Simulation summary

harmonic transition-state theory on rev-vdW-DF2 predicts that BC* dissociation into B* and C* on Mo(321) (remark: this method missed its lab check on barriers; only an estimate, as no saddle converged) has a log₁₀ of the forward rate constant k_f (s⁻¹) at 200 °C of 3.7, a log₁₀ of the forward rate constant k_f (s⁻¹) at 300 °C of 5.4, a log₁₀ of the forward rate constant k_f (s⁻¹) at 400 °C of 6.5 and a log10 of the reverse reaction rate per site in s⁻¹ at unit coverages and 300 °C of 9.6. harmonic transition-state theory on optB88-vdW//rev-vdW-DF2 predicts that the reaction Ru(CH2CHCH2)2(cod)* + O* → Ru(CH2CHCH2)(cod)* + CH2CHCH2O* on Ru(0001) (cod: 1,5-cyclooctadiene) (remark: the same calculation in rev-vdW-DF2 missed its lab check on barriers; only an estimate, as no saddle converged) has a log10 of the forward rate constant in site⁻¹ s⁻¹ at 200 °C and unit coverages of -2.0, a log10 of the forward rate constant in site⁻¹ s⁻¹ at 300 °C and unit coverages of 0.6, a log10 of the forward rate constant in site⁻¹ s⁻¹ at 400 °C and unit coverages of 2.4 and a log10 of the reverse reaction rate per site in s⁻¹ at unit coverages and 300 °C of -10.4. harmonic transition-state theory on RPBE//rev-vdW-DF2 predicts that the step from cyclo[C(CCHO)CCHCHCH]* and O* (initial state) to cyclo[C(CCO)CCHCHCH]* and OH* (final state) on the Rh(211) facet has a log10 of the forward rate constant in site⁻¹ s⁻¹ at 200 °C and unit coverages of 0.3, a log10 of the forward rate constant in site⁻¹ s⁻¹ at 300 °C and unit coverages of 2.6, a log10 of the forward rate constant in site⁻¹ s⁻¹ at 400 °C and unit coverages of 4.2 and a log10 of the reverse reaction rate per site in s⁻¹ at unit coverages and 300 °C of -1.3. harmonic transition-state theory on optB88-vdW//rev-vdW-DF2 predicts that the reaction TiCpCl3* → TiCl3* + (Cp)* on Al-terminated Al3Ti(110) (remark: the same calculation in rev-vdW-DF2 missed its lab check on barriers; only an estimate, as no saddle converged) has a log₁₀ of the forward rate constant k_f (s⁻¹) at 200 °C of 5.4, a log₁₀ of the forward rate constant k_f (s⁻¹) at 300 °C of 6.6, a log₁₀ of the forward rate constant k_f (s⁻¹) at 400 °C of 7.4, a log10 of the reverse reaction rate per site in s⁻¹ at unit coverages and 300 °C of 4.0 and a log10 of the probability of reaction per surface impingement from the gas at 300 °C of -1.3. harmonic transition-state theory on rev-vdW-DF2 gives the reaction BC* → B* + C* on Ir(111) (remark: this method missed its lab check on barriers) a log₁₀ of the forward rate constant k_f (s⁻¹) at 200 °C of 3.1, a log₁₀ of the forward rate constant k_f (s⁻¹) at 300 °C of 4.8, a log₁₀ of the forward rate constant k_f (s⁻¹) at 400 °C of 6.0 and a log10 of the reverse reaction rate per site in s⁻¹ at unit coverages and 300 °C of 1.7. harmonic transition-state theory on r2SCAN+rVV10//rev-vdW-DF2 predicts that scission of surface-bound SiF3CH3 into surface-bound CH3 and SiF3 on the Ni/Si termination of NiSi(111) (remark: the same calculation in rev-vdW-DF2 missed its lab check on barriers) has a log₁₀ of the forward rate constant k_f (s⁻¹) at 200 °C of -4.3, a log₁₀ of the forward rate constant k_f (s⁻¹) at 300 °C of -1.5, a log₁₀ of the forward rate constant k_f (s⁻¹) at 400 °C of 0.4, a log10 of the reverse reaction rate per site in s⁻¹ at unit coverages and 300 °C of -11.0 and a log10 of the probability of reaction per surface impingement from the gas at 300 °C of -14.2.